Simulation summary

Within GGA-PBE, a neutral K-on-Rb antisite defect (site 1 of 2) in Rb₃K₃Au₂O₂ (space group P-4m2) (30-atom simulation cell) is found to have a mean radial shift ⟨Δr⟩ of the defect's first neighbours (negative if inward) of -0.079 Å and a maximum displacement of a host atom from its unrelaxed position of 0.079 Å.

A neutral Bi vacancy (VBi) in Bi2O2Se (space group I4/mmm, #139) (25-atom cell) was studied in GGA-PBE, where its mean radial shift ⟨Δr⟩ of the defect's first neighbours (negative if inward) equals 0.174 Å and its maximum displacement of a host atom from its unrelaxed position equals 0.175 Å.

Within GGA-PBEsol, a neutral Pd vacancy (VPd) in cubic Laves phase Pd2Sr (space group Fd-3m, #227) (24-atom cell) is found to have a mean radial shift ⟨Δr⟩ of the defect's first neighbours (negative if inward) of 0.013 Å and a maximum displacement of a host atom from its unrelaxed position of 0.035 Å.

A neutral Pt-on-Te antisite defect (PtTe) (next to 3 Mo) in MoPtTe4 (space group P-6m2, #187) (24-atom cell) was studied in rev-vdW-DF2, where its mean radial shift ⟨Δr⟩ of the defect's first neighbours (negative if inward) equals -0.086 Å and its maximum displacement of a host atom from its unrelaxed position equals 0.126 Å.